Relaxed structures from a DFT study of Cu on Si's site at the Si core of the Frank partial of vacancy type in SiC (P63mc)

They can include metastable forms and reference structures, such as a clean host or a free molecule. Learned potentials proposed many of the starting structures, and made any amorphous part.

The defect in the perfect supercell (C384CuSi383, net moment 3 μB), relaxed in r2SCAN:
768
Lattice="15.992 -20.1532 0 15.992 20.1532 0 0 0 12.3107" pbc="T T T"
Si 17.769 -17.634 0
C 17.769 -15.739 0
Si 15.992 -15.116 0
C 10.661 -13.227 0
C 15.992 -13.227 0
C 21.323 -13.227 0
Si 14.215 -12.596 0
Si 19.546 -12.596 0
C 8.885 -10.702 0
C 14.215 -10.701 0
C 19.546 -10.701 0
Si 10.662 -10.078 0
Si 15.992 -10.078 0
Si 21.323 -10.078 0
C 10.662 -8.189 0
C 15.992 -8.189 0
C 21.323 -8.189 0
Si 7.109 -7.559 0
Si 12.439 -7.558 0
Si 17.769 -7.558 0
Si 23.099 -7.558 0
C 7.11 -5.664 -0.001
C 12.439 -5.664 0
C 17.769 -5.663 0
C 23.099 -5.664 0
Si 5.333 -5.04 0
Si 10.662 -5.04 0
Si 15.992 -5.04 0
Si 21.322 -5.04 0
Si 26.653 -5.04 0
C 10.663 -3.151 0
C 15.992 -3.151 0
C 21.322 -3.151 0
C 26.65 -3.151 0
Si 8.887 -2.52 0
Si 14.216 -2.52 0
Si 19.545 -2.52 0
Si 24.874 -2.52 0
C 8.886 -0.625 0
C 14.216 -0.625 0
C 19.545 -0.625 0
C 24.875 -0.625 0
Si 5.335 0 -0.001
Si 10.663 -0.001 0
Si 15.992 -0.002 0
Si 21.322 -0.001 0
Si 26.652 -0.001 0
C 5.333 1.889 -0.001
C 10.662 1.887 0
C 15.992 1.887 0
C 21.322 1.887 0
C 26.652 1.888 0
Si 7.11 2.519 0
Si 12.439 2.518 0
Si 17.769 2.518 0
Si 23.099 2.518 0
Si 28.429 2.519 0
C 7.109 4.414 0
C 12.439 4.413 0
C 17.769 4.412 0
C 23.099 4.413 0
C 28.43 4.414 0
Si 5.332 5.038 -0.001
Si 10.662 5.037 0
Si 15.992 5.036 0
Si 21.323 5.036 0
Si 26.653 5.037 0
C 10.662 6.925 0
C 15.992 6.924 0
C 21.323 6.925 0
Si 8.885 7.557 0
Si 14.215 7.555 0
Si 19.546 7.555 0
Si 24.877 7.557 0
C 14.215 9.45 0
C 19.546 9.45 0
C 8.884 9.451 0
Si 10.661 10.075 0
Si 15.992 10.073 0
Si 21.323 10.073 -0.001
C 10.661 11.963 0
C 15.992 11.961 0
Si 12.438 12.594 0
Si 17.77 12.591 -0.001
C 12.438 14.489 0
C 17.77 14.485 -0.001
Si 15.992 15.103 0.001
Si 14.205 17.639 0.001
Si 15.103 -17.634 1.539
C 15.103 -15.739 1.539
Si 13.326 -15.116 1.539
Si 18.658 -15.116 1.539
C 13.327 -13.227 1.539
C 18.658 -13.227 1.539
Si 11.55 -12.596 1.539
Si 16.881 -12.596 1.539
C 11.55 -10.702 1.539
C 16.881 -10.701 1.539
C 22.211 -10.701 1.539
Si 7.996 -10.079 1.539
Si 13.327 -10.078 1.539
Si 18.657 -10.078 1.539
C 7.997 -8.19 1.539
C 13.327 -8.189 1.539
C 18.657 -8.189 1.539
C 23.988 -8.189 1.539
Si 9.774 -7.558 1.539
Si 15.104 -7.558 1.539
Si 20.434 -7.558 1.539
Si 25.765 -7.558 1.539
C 9.774 -5.664 1.539
C 15.104 -5.663 1.539
C 20.434 -5.663 1.539
C 25.764 -5.664 1.539
Si 7.997 -5.04 1.539
Si 13.327 -5.04 1.539
Si 18.657 -5.04 1.539
Si 23.987 -5.04 1.539
C 2.779 -3.19 1.539
C 7.999 -3.151 1.539
C 13.328 -3.151 1.539
C 18.657 -3.151 1.539
C 23.986 -3.151 1.539
C 29.313 -3.15 1.539
Si 6.222 -2.52 1.539
Si 11.551 -2.52 1.539
Si 16.881 -2.52 1.539
Si 22.21 -2.52 1.539
Si 27.538 -2.519 1.539
C 6.221 -0.625 1.539
C 11.551 -0.625 1.539
C 16.881 -0.625 1.539
C 22.21 -0.625 1.539
C 27.54 -0.624 1.539
C 0.889 -0.516 1.539
Si 2.677 -0.001 1.539
Si 7.998 -0.001 1.539
Si 13.328 -0.002 1.539
Si 18.657 -0.002 1.539
Si 23.987 -0.001 1.539
Si 29.317 0.001 1.539
C 2.672 1.895 1.539
C 7.997 1.888 1.539
C 13.327 1.887 1.539
C 18.657 1.887 1.539
C 23.988 1.887 1.539
C 29.318 1.889 1.539
Si 4.448 2.522 1.539
Si 9.774 2.518 1.539
Si 15.104 2.518 1.539
Si 20.434 2.518 1.539
Si 25.764 2.519 1.539
C 4.444 4.416 1.539
C 9.774 4.413 1.539
C 15.104 4.413 1.539
C 20.434 4.413 1.539
C 25.765 4.413 1.539
Si 7.997 5.037 1.539
Si 13.327 5.036 1.539
Si 18.657 5.036 1.539
Si 23.988 5.037 1.539
C 7.996 6.926 1.539
C 13.327 6.925 1.539
C 18.658 6.925 1.539
C 23.988 6.925 1.539
Si 6.22 7.557 1.539
Si 11.55 7.556 1.539
Si 16.881 7.555 1.539
Si 22.211 7.556 1.539
C 16.881 9.449 1.539
C 11.55 9.45 1.539
C 22.212 9.45 1.539
Si 7.996 10.075 1.539
Si 13.326 10.074 1.539
Si 18.658 10.073 1.539
C 13.326 11.962 1.539
C 18.658 11.961 1.539
Si 15.102 12.591 1.539
Si 20.437 12.588 1.539
C 15.102 14.485 1.539
C 20.443 14.48 1.539
Si 13.327 15.114 1.539
Si 18.657 15.103 1.539
Cu 16.881 17.627 1.539
C 15.989 -18.258 3.083
Si 17.769 -17.634 3.078
C 17.769 -15.739 3.078
Si 15.992 -15.116 3.078
C 10.661 -13.227 3.078
C 15.992 -13.227 3.078
C 21.323 -13.227 3.078
Si 14.215 -12.596 3.078
Si 19.546 -12.596 3.078
C 8.885 -10.702 3.078
C 14.215 -10.701 3.078
C 19.546 -10.701 3.078
Si 10.662 -10.078 3.078
Si 15.992 -10.078 3.078
Si 21.323 -10.078 3.078
C 10.662 -8.189 3.078
C 15.992 -8.189 3.078
C 21.323 -8.189 3.078
Si 7.109 -7.559 3.078
Si 12.439 -7.558 3.078
Si 17.769 -7.558 3.078
Si 23.099 -7.558 3.078
C 7.11 -5.664 3.078
C 12.439 -5.664 3.078
C 17.769 -5.663 3.078
C 23.099 -5.664 3.078
Si 5.333 -5.04 3.078
Si 10.662 -5.04 3.078
Si 15.992 -5.04 3.078
Si 21.322 -5.04 3.078
Si 26.652 -5.04 3.078
C 5.343 -3.151 3.083
C 10.663 -3.151 3.078
C 15.992 -3.151 3.078
C 21.322 -3.151 3.078
C 26.65 -3.151 3.078
Si 3.559 -2.514 3.086
Si 8.887 -2.52 3.078
Si 14.216 -2.52 3.078
Si 19.545 -2.52 3.078
Si 24.874 -2.52 3.078
C 3.559 -0.623 3.08
C 8.886 -0.625 3.078
C 14.216 -0.625 3.078
C 19.545 -0.625 3.078
C 24.875 -0.625 3.078
C 30.202 -0.623 3.08
Si 5.335 0 3.079
Si 10.663 -0.001 3.078
Si 15.992 -0.002 3.078
Si 21.322 -0.001 3.078
Si 26.652 -0.001 3.078
Si 31.979 -0.001 3.087
C 5.333 1.889 3.078
C 10.662 1.887 3.078
C 15.992 1.887 3.078
C 21.322 1.887 3.078
C 26.652 1.888 3.078
Si 7.11 2.519 3.078
Si 12.439 2.518 3.078
Si 17.769 2.518 3.078
Si 23.099 2.518 3.078
Si 28.43 2.519 3.078
C 7.109 4.414 3.078
C 12.439 4.413 3.078
C 17.769 4.412 3.078
C 23.099 4.413 3.078
C 28.43 4.414 3.078
Si 5.332 5.038 3.078
Si 10.662 5.037 3.078
Si 15.992 5.036 3.078
Si 21.323 5.036 3.078
Si 26.653 5.037 3.078
C 10.662 6.925 3.078
C 15.992 6.924 3.078
C 21.323 6.925 3.078
Si 8.885 7.557 3.078
Si 14.215 7.555 3.078
Si 19.546 7.555 3.078
Si 24.877 7.557 3.078
C 14.215 9.45 3.078
C 19.546 9.45 3.078
C 8.884 9.451 3.078
Si 10.661 10.075 3.078
Si 15.992 10.073 3.078
Si 21.323 10.073 3.078
C 10.661 11.963 3.078
C 15.992 11.961 3.078
C 21.324 11.961 3.079
Si 12.438 12.594 3.078
Si 17.77 12.591 3.079
C 12.438 14.489 3.078
C 17.77 14.485 3.079
Si 15.992 15.103 3.076
Si 14.205 17.639 3.076
C 15.936 16.963 3.173
Si 15.101 -17.631 4.62
C 15.102 -15.737 4.618
Si 13.326 -15.115 4.617
Si 18.658 -15.116 4.617
C 13.326 -13.226 4.617
C 18.658 -13.227 4.617
Si 11.55 -12.596 4.617
Si 16.881 -12.596 4.617
C 11.55 -10.701 4.617
C 16.881 -10.701 4.617
C 22.211 -10.701 4.617
Si 7.997 -10.078 4.617
Si 13.327 -10.078 4.617
Si 18.657 -10.078 4.617
C 7.997 -8.19 4.617
C 13.327 -8.189 4.617
C 18.657 -8.189 4.617
C 23.988 -8.189 4.617
Si 9.774 -7.558 4.617
Si 15.104 -7.558 4.617
Si 20.434 -7.558 4.617
Si 25.765 -7.558 4.617
C 9.774 -5.664 4.617
C 15.104 -5.663 4.617
C 20.434 -5.663 4.616
C 25.764 -5.664 4.617
Si 7.998 -5.04 4.617
Si 13.327 -5.04 4.617
Si 18.657 -5.04 4.617
Si 23.987 -5.04 4.617
C 8.001 -3.151 4.618
C 13.328 -3.151 4.617
C 18.657 -3.151 4.616
C 23.986 -3.151 4.617
C 29.307 -3.152 4.623
C 2.669 -3.15 4.62
Si 6.226 -2.519 4.621
Si 11.551 -2.52 4.617
Si 16.881 -2.52 4.616
Si 22.21 -2.52 4.617
Si 27.534 -2.519 4.618
C 0.889 -0.623 4.621
C 6.222 -0.624 4.618
C 11.551 -0.625 4.617
C 16.881 -0.625 4.617
C 22.21 -0.625 4.617
C 27.539 -0.624 4.617
Si 2.666 0.001 4.617
Si 7.999 -0.001 4.617
Si 13.328 -0.002 4.617
Si 18.657 -0.002 4.617
Si 23.987 -0.001 4.617
Si 29.316 0 4.618
C 2.666 1.889 4.617
C 7.998 1.888 4.617
C 13.327 1.887 4.617
C 18.657 1.887 4.617
C 23.987 1.887 4.617
C 29.317 1.889 4.618
Si 4.443 2.519 4.617
Si 9.774 2.519 4.617
Si 15.104 2.518 4.617
Si 20.434 2.518 4.617
Si 25.764 2.519 4.617
C 4.443 4.414 4.617
C 9.774 4.413 4.617
C 15.104 4.412 4.617
C 20.434 4.413 4.617
C 25.765 4.413 4.617
Si 7.997 5.037 4.617
Si 13.327 5.036 4.617
Si 18.657 5.036 4.617
Si 23.988 5.037 4.617
C 7.996 6.926 4.617
C 13.327 6.925 4.617
C 18.658 6.925 4.617
C 23.988 6.925 4.617
Si 6.22 7.557 4.617
Si 11.55 7.556 4.617
Si 16.881 7.555 4.617
Si 22.211 7.556 4.617
C 16.881 9.45 4.617
C 11.549 9.45 4.617
C 22.212 9.45 4.617
Si 7.996 10.075 4.617
Si 13.326 10.073 4.617
Si 18.658 10.074 4.617
C 13.325 11.961 4.617
C 18.658 11.962 4.617
Si 15.102 12.588 4.618
Si 20.435 12.594 4.617
C 15.099 14.48 4.623
C 20.435 14.49 4.616
Si 13.325 15.113 4.617
Si 18.658 15.114 4.616
Si 16.887 17.639 4.622
C 15.991 -18.264 6.156
Si 17.769 -17.634 6.155
C 17.769 -15.739 6.155
Si 15.992 -15.115 6.156
C 10.661 -13.227 6.155
C 15.992 -13.226 6.155
C 21.323 -13.227 6.155
Si 14.215 -12.596 6.155
Si 19.546 -12.596 6.155
C 8.885 -10.702 6.155
C 14.215 -10.701 6.155
C 19.546 -10.701 6.155
Si 10.662 -10.078 6.155
Si 15.992 -10.078 6.155
Si 21.323 -10.078 6.155
C 10.662 -8.189 6.155
C 15.992 -8.189 6.155
C 21.323 -8.189 6.155
Si 7.108 -7.558 6.155
Si 12.439 -7.558 6.155
Si 17.769 -7.558 6.155
Si 23.099 -7.558 6.155
C 7.109 -5.663 6.155
C 12.439 -5.664 6.155
C 17.769 -5.663 6.155
C 23.099 -5.664 6.155
Si 5.332 -5.039 6.155
Si 10.663 -5.04 6.155
Si 15.992 -5.04 6.155
Si 21.322 -5.04 6.155
Si 26.652 -5.04 6.156
C 5.334 -3.15 6.156
C 10.664 -3.151 6.156
C 15.993 -3.151 6.155
C 21.321 -3.151 6.155
C 26.649 -3.151 6.157
Si 3.557 -2.519 6.157
Si 8.888 -2.52 6.156
Si 14.216 -2.52 6.155
Si 19.545 -2.52 6.155
Si 24.873 -2.52 6.156
C 3.555 -0.624 6.156
C 8.887 -0.625 6.156
C 14.216 -0.625 6.155
C 19.545 -0.625 6.155
C 24.875 -0.625 6.156
C 30.206 -0.624 6.156
Si -0.001 0 6.157
Si 5.332 0 6.156
Si 10.663 -0.001 6.155
Si 15.992 -0.002 6.155
Si 21.322 -0.001 6.155
Si 26.651 -0.001 6.156
C 5.332 1.888 6.155
C 10.662 1.887 6.155
C 15.992 1.887 6.155
C 21.322 1.887 6.155
C 26.652 1.888 6.156
Si 7.109 2.519 6.155
Si 12.439 2.518 6.155
Si 17.769 2.518 6.155
Si 23.099 2.518 6.155
Si 28.428 2.519 6.156
C 7.108 4.413 6.155
C 12.439 4.413 6.155
C 17.769 4.412 6.155
C 23.099 4.413 6.155
C 28.429 4.414 6.156
Si 5.331 5.037 6.155
Si 10.662 5.037 6.155
Si 15.992 5.036 6.155
Si 21.323 5.037 6.155
Si 26.653 5.037 6.155
C 10.662 6.925 6.155
C 15.992 6.925 6.155
C 21.323 6.925 6.155
Si 8.885 7.557 6.155
Si 14.215 7.555 6.155
Si 19.546 7.556 6.155
Si 24.877 7.557 6.155
C 14.215 9.45 6.155
C 8.884 9.451 6.155
C 19.546 9.45 6.156
Si 10.661 10.075 6.155
Si 15.993 10.073 6.156
Si 21.323 10.075 6.155
C 10.661 11.963 6.155
C 15.993 11.961 6.156
C 21.323 11.964 6.155
Si 12.437 12.594 6.156
Si 17.769 12.594 6.155
C 12.436 14.489 6.156
C 17.769 14.489 6.155
Si 15.992 15.113 6.155
C 15.991 17.002 6.164
Si 14.214 17.634 6.155
Si 15.103 -17.633 7.694
C 15.103 -15.739 7.694
Si 13.326 -15.115 7.694
Si 18.658 -15.116 7.694
C 13.327 -13.227 7.694
C 18.658 -13.227 7.694
Si 11.55 -12.596 7.694
Si 16.881 -12.595 7.694
C 11.55 -10.702 7.694
C 16.881 -10.701 7.694
C 22.211 -10.702 7.694
Si 7.996 -10.078 7.694
Si 13.327 -10.078 7.694
Si 18.658 -10.078 7.694
C 7.997 -8.189 7.694
C 13.327 -8.189 7.694
C 18.657 -8.189 7.694
C 23.987 -8.19 7.694
Si 9.774 -7.558 7.694
Si 15.104 -7.558 7.694
Si 20.434 -7.558 7.694
Si 25.764 -7.559 7.694
C 9.774 -5.663 7.694
C 15.104 -5.663 7.694
C 20.434 -5.663 7.694
C 25.763 -5.664 7.694
Si 7.997 -5.04 7.694
Si 13.328 -5.04 7.694
Si 18.657 -5.04 7.694
Si 23.987 -5.04 7.694
C 2.668 -3.15 7.694
C 7.999 -3.151 7.694
C 13.328 -3.151 7.694
C 18.657 -3.151 7.694
C 23.985 -3.151 7.694
C 29.316 -3.151 7.694
Si 6.222 -2.519 7.694
Si 11.552 -2.52 7.694
Si 16.881 -2.52 7.694
Si 22.209 -2.52 7.694
Si 27.539 -2.52 7.694
C 0.89 -0.624 7.694
C 6.221 -0.625 7.694
C 11.551 -0.625 7.694
C 16.881 -0.625 7.694
C 22.21 -0.625 7.694
C 27.54 -0.625 7.694
Si 2.667 0 7.694
Si 7.998 -0.001 7.694
Si 13.328 -0.002 7.694
Si 18.657 -0.002 7.694
Si 23.986 -0.001 7.694
Si 29.317 -0.001 7.694
C 2.666 1.889 7.694
C 7.997 1.888 7.694
C 13.328 1.887 7.694
C 18.657 1.887 7.694
C 23.987 1.888 7.694
C 29.318 1.888 7.694
Si 4.443 2.519 7.694
Si 9.774 2.518 7.694
Si 15.104 2.518 7.694
Si 20.434 2.518 7.694
Si 25.764 2.519 7.694
C 4.443 4.414 7.694
C 9.773 4.413 7.694
C 15.104 4.412 7.694
C 20.434 4.413 7.694
C 25.764 4.414 7.694
Si 7.997 5.037 7.694
Si 13.327 5.036 7.694
Si 18.657 5.036 7.694
Si 23.988 5.037 7.694
C 7.996 6.926 7.694
C 13.327 6.925 7.694
C 18.658 6.925 7.694
C 23.988 6.926 7.694
Si 6.219 7.557 7.694
Si 11.55 7.556 7.694
Si 16.881 7.555 7.694
Si 22.211 7.556 7.694
C 16.881 9.449 7.694
C 11.55 9.451 7.694
C 22.212 9.451 7.694
Si 7.996 10.075 7.694
Si 13.327 10.074 7.694
Si 18.658 10.074 7.694
C 13.326 11.963 7.694
C 18.658 11.963 7.694
Si 15.103 12.593 7.694
Si 20.435 12.595 7.694
C 15.103 14.488 7.694
C 20.435 14.49 7.694
Si 13.326 15.113 7.694
Si 18.658 15.114 7.694
Si 16.884 17.636 7.694
C 15.991 -18.264 9.232
Si 17.769 -17.634 9.233
C 17.769 -15.739 9.233
Si 15.992 -15.115 9.232
C 10.661 -13.227 9.233
C 15.992 -13.226 9.233
C 21.323 -13.227 9.233
Si 14.215 -12.596 9.233
Si 19.546 -12.596 9.233
C 8.885 -10.702 9.233
C 14.215 -10.701 9.233
C 19.546 -10.701 9.233
Si 10.662 -10.078 9.233
Si 15.992 -10.078 9.233
Si 21.323 -10.078 9.233
C 10.662 -8.189 9.233
C 15.992 -8.189 9.233
C 21.323 -8.189 9.233
Si 7.108 -7.558 9.233
Si 12.439 -7.558 9.233
Si 17.769 -7.558 9.233
Si 23.099 -7.558 9.233
C 7.109 -5.663 9.233
C 12.439 -5.664 9.233
C 17.769 -5.663 9.233
C 23.099 -5.664 9.233
Si 5.332 -5.039 9.233
Si 10.663 -5.04 9.233
Si 15.992 -5.04 9.233
Si 21.322 -5.04 9.233
Si 26.652 -5.04 9.233
C 5.334 -3.15 9.232
C 10.664 -3.151 9.233
C 15.993 -3.151 9.233
C 21.321 -3.151 9.233
C 26.649 -3.151 9.231
Si 3.557 -2.519 9.232
Si 8.888 -2.52 9.232
Si 14.216 -2.52 9.233
Si 19.545 -2.52 9.233
Si 24.873 -2.52 9.232
C 3.555 -0.624 9.233
C 8.887 -0.625 9.233
C 14.216 -0.625 9.233
C 19.545 -0.625 9.233
C 24.875 -0.625 9.233
C 30.206 -0.624 9.233
Si -0.001 0 9.231
Si 5.332 0 9.233
Si 10.663 -0.001 9.233
Si 15.992 -0.002 9.233
Si 21.322 -0.001 9.233
Si 26.651 -0.001 9.232
C 5.332 1.888 9.233
C 10.662 1.887 9.233
C 15.992 1.887 9.233
C 21.322 1.887 9.233
C 26.652 1.888 9.233
Si 7.109 2.519 9.233
Si 12.439 2.518 9.233
Si 17.769 2.518 9.233
Si 23.099 2.518 9.233
Si 28.428 2.519 9.232
C 7.108 4.413 9.233
C 12.439 4.413 9.233
C 17.769 4.412 9.233
C 23.099 4.413 9.233
C 28.429 4.414 9.233
Si 5.331 5.037 9.233
Si 10.662 5.037 9.233
Si 15.992 5.036 9.233
Si 21.323 5.037 9.233
Si 26.653 5.037 9.233
C 10.662 6.925 9.233
C 15.992 6.925 9.233
C 21.323 6.925 9.233
Si 8.885 7.557 9.233
Si 14.215 7.555 9.233
Si 19.546 7.556 9.233
Si 24.877 7.557 9.233
C 14.215 9.45 9.233
C 8.884 9.451 9.233
C 19.546 9.45 9.233
Si 10.661 10.075 9.233
Si 15.993 10.073 9.233
Si 21.323 10.075 9.233
C 10.661 11.963 9.233
C 15.993 11.961 9.232
C 21.323 11.964 9.233
Si 12.437 12.594 9.233
Si 17.769 12.594 9.233
C 12.436 14.489 9.232
C 17.769 14.489 9.233
Si 15.992 15.113 9.233
C 15.991 17.002 9.224
Si 14.214 17.633 9.233
Si 15.101 -17.631 10.768
C 15.102 -15.737 10.77
Si 13.326 -15.115 10.771
Si 18.658 -15.116 10.772
C 13.326 -13.227 10.772
C 18.658 -13.227 10.772
Si 11.55 -12.596 10.772
Si 16.881 -12.596 10.772
C 11.55 -10.701 10.772
C 16.881 -10.701 10.772
C 22.211 -10.701 10.772
Si 7.997 -10.078 10.772
Si 13.327 -10.078 10.772
Si 18.657 -10.078 10.772
C 7.997 -8.19 10.772
C 13.327 -8.189 10.772
C 18.657 -8.189 10.772
C 23.988 -8.189 10.772
Si 9.774 -7.558 10.772
Si 15.104 -7.558 10.772
Si 20.434 -7.558 10.772
Si 25.765 -7.558 10.772
C 9.774 -5.664 10.772
C 15.104 -5.663 10.772
C 20.434 -5.663 10.772
C 25.764 -5.664 10.772
Si 7.998 -5.04 10.771
Si 13.327 -5.04 10.772
Si 18.657 -5.04 10.772
Si 23.987 -5.04 10.772
C 8.001 -3.151 10.77
C 13.328 -3.151 10.772
C 18.657 -3.151 10.772
C 23.986 -3.151 10.772
C 29.307 -3.152 10.766
C 2.669 -3.15 10.768
Si 6.226 -2.519 10.768
Si 11.551 -2.52 10.772
Si 16.881 -2.52 10.772
Si 22.21 -2.52 10.772
Si 27.534 -2.519 10.77
C 0.889 -0.623 10.768
C 6.223 -0.624 10.77
C 11.551 -0.625 10.772
C 16.881 -0.625 10.772
C 22.21 -0.625 10.772
C 27.539 -0.624 10.771
Si 2.666 0.001 10.772
Si 7.999 -0.001 10.771
Si 13.328 -0.002 10.772
Si 18.657 -0.002 10.772
Si 23.987 -0.001 10.772
Si 29.316 0 10.77
C 2.666 1.889 10.771
C 7.998 1.888 10.771
C 13.327 1.887 10.772
C 18.657 1.887 10.772
C 23.987 1.887 10.772
C 29.317 1.889 10.771
Si 4.443 2.519 10.772
Si 9.774 2.519 10.772
Si 15.104 2.518 10.772
Si 20.434 2.518 10.772
Si 25.764 2.519 10.772
C 4.443 4.414 10.772
C 9.774 4.413 10.772
C 15.104 4.412 10.772
C 20.434 4.413 10.772
C 25.765 4.413 10.772
Si 7.997 5.037 10.772
Si 13.327 5.036 10.772
Si 18.657 5.036 10.772
Si 23.988 5.037 10.772
C 7.996 6.926 10.772
C 13.327 6.925 10.772
C 18.658 6.925 10.772
C 23.988 6.925 10.772
Si 6.22 7.557 10.772
Si 11.55 7.556 10.772
Si 16.881 7.555 10.772
Si 22.211 7.556 10.772
C 16.881 9.45 10.772
C 11.549 9.45 10.772
C 22.212 9.45 10.771
Si 7.996 10.075 10.772
Si 13.326 10.073 10.772
Si 18.658 10.074 10.771
C 13.325 11.961 10.772
C 18.658 11.962 10.771
Si 15.102 12.588 10.77
Si 20.435 12.594 10.772
C 15.099 14.48 10.765
C 20.435 14.49 10.772
Si 13.325 15.113 10.771
Si 18.658 15.114 10.773
Si 16.887 17.639 10.766
C 15.936 16.963 12.215
C 15.989 -18.258 12.306
C 5.343 -3.151 12.305
Si 3.559 -2.515 12.302
C 3.559 -0.623 12.308
C 30.202 -0.623 12.309
Si 31.979 -0.001 12.302
C 21.324 11.961 12.309
